Calculated properties

We ran PBE+D2 on Sb$_2$Se$_2$Te in R3m and found that its calculated direct band gap is 0.336 eV.
When B$_2$Te$_5$ in I4/m is calculated with revPBE, the calculated direct band gap is 1.212 eV.